DFT results

With HSE06 hybrid DFT, we obtain for Sn substituting for Si (Sn_Si) in amorphous SiNO (atomic ratio Si:N:O = 36.4:18.2:45.5) (mean value for the sites sampled) (remark: this method missed its lab check in oxides; a learned potential made the glass; HSE06 spreads holes too much in silica) a vertical CTL (0 → -1) vs. VBM of 5.44 eV, an E_CBM − ε_vert(0→-1) of 0.01 eV, a vertical CTL (-1 → 0) vs. VBM of 1.59 eV, an E_CBM − ε_vert(-1→0) of 3.86 eV, a vertical CTL (-2 → -1) vs. VBM of 1.96 eV and an E_CBM − ε_vert(-2→-1) of 3.45 eV.

Calculations on amorphous Si:H (27 at.% H, ρ = 2.288 g/cm³) with r²SCAN+rVV10 (remark: a learned potential made the glass) yield a glass-limit thermal conductivity at 300 K from Cahill's formula of 1.2 W/m-K, a high-temperature limit of the Cahill-Pohl minimum thermal conductivity of 1.4 W/m-K, a longitudinal elastic wave speed of 7.42 km s⁻¹ and a shear wave speed of 4.14 km s⁻¹.